First-principles data

crystal; symmetry; theory; lowest zone-centre optic mode frequency (negative when imaginary) [cm-1]
Ba2GaO6Sb; P4/mmm, no. 123; r²SCAN; 91.17
In2Ga3AlP6; Cm; PET-OMat-S (machine-learned potential); 53.76
Ti4Si3Ge; P2/m; PET-OMat-S (machine-learned potential); 81.41
MoNbS2Se2; P-6m2, no. 187; GFN1-xTB (tight binding); 10.33